Calculations on a Ru3Hf3SiAs2(11-21) slab in P-62m, No. 189 with r2SCAN yield a surface energy per unit area of 1.56 J m⁻².
Calculations on YTa63N64 in Fm-3m with PBEsol yield a ρ of 15.21 g cm⁻³, a formation energy with respect to competing phases of 291 meV atom⁻¹ and a DOS(E_F) of 0.38 per eV per atom.
With r2SCAN, we obtain for a Mg2Ca2P3(1 0 -1) slab in C2/m, No. 12 an ionization energy of 3.64 eV.
Calculations on RhGa3Hg8Cu4S16 in I-4, No. 82 with r2SCAN yield a formation enthalpy of -0.39 eV per atom.
Calculations on a HgBaSe2(1 1 1) slab in Pmc2_1, No. 26 with r2SCAN+rVV10 (remark: perhaps lowered by a distortion) yield a surface energy per unit area of 0.58 J m⁻².
Calculations on Zn2CdTe3 in Cc, No. 9 with r2SCAN+rVV10, without spin-orbit coupling, averaged at 300 K, over all directions yield an average effective mass of holes of 0.54 m_0.
With r2SCAN, we obtain for ZrTa5C6 in C2/m a volume of 11.4 Å³/atom.
With r2SCAN+rVV10, we obtain for a BiSbTeSe2(01-18) slab in R3m, No. 160 a surface energy per unit area of 0.35 J m⁻².
Calculations on an In4CdNi(0 0 1) slab in I4/mcm, No. 140 (non-spin-polarized) with r2SCAN yield a WF of 4.12 eV.
With HSE06, we obtain for VSr2N3 in C2/c, No. 15 a theoretical VBM–CBM gap of 2.58 eV.
Calculations on CsCl2F in P4/mmm, No. 123 with r2SCAN+rVV10 yield a volume of 29.5 Å³/atom.
With r2SCAN, we obtain for an α-La2S3(2 0 1) slab a surface energy per unit area of 0.67 J m⁻².
With r2SCAN, we obtain for Zn4Au4Mg5 in I4/m, No. 87 a formation enthalpy of -0.39 eV per atom.
Calculations on Ca5Ni17Ge8 in Amm2 with r2SCAN yield a transport spin polarization (negative if minority spins dominate) of 0.00 %, a minimum plasma energy ħω_p over all directions of 1.50 eV, a maximum plasma frequency over all directions of 3.23 eV, an electron mean free path–resistivity product λρ_0 of 22.5 10⁻¹⁶ Ω m², a ρλ along the best axis of 12.9 10⁻¹⁶ Ω m² and a ρ × λ (worst-case axis) of 52.9 10⁻¹⁶ Ω m².
With r2SCAN, we obtain for the (112) surface of PrPdSb2 in P4/nmm a WF of 4.14 eV.
With r2SCAN+rVV10, we obtain for Hf4UC5 in R-3m, No. 166 a volume of 13.0 Å³/atom.